{"formula": "GaN", "case": "Li–S defect pair (LiGa–SN), charge +1, spin 1, about Cs symmetry, nucleus: Ga with 3 N at 1.91 to 1.93 Å and 1 S at 2.29 Å, 4.87 Å from the atom with the most spin", "xc": "PBEsol on HSE06 geometries", "remark": "the isotropic part lacks core polarization", "isotropic hf interaction constant a of ⁶⁹Ga [MHz]": -7.75, "b(⁶⁹Ga) (axial hf term, A∥ = a + 2b) [MHz]": 1.22}
{"formula": "β-Ga2O3", "case": "Be–vacancy defect pair (BeGa–VGa), charge -1, spin 1/2, on the Ga site with 4 O at a mean 1.84 Å and the Ga site with 6 O at a mean 2.00 Å, about C1 symmetry, nucleus: Ga with 4 O at 1.80 to 1.97 Å, 2.78 Å from the atom with the most spin", "xc": "HSE06", "remark": "this charge is never the stable one; the ground state is unsure; the isotropic part lacks core polarization", "isotropic hf interaction constant a of ⁶⁹Ga [MHz]": -42.7, "b(⁶⁹Ga) (axial hf term, A∥ = a + 2b) [MHz]": 1.77}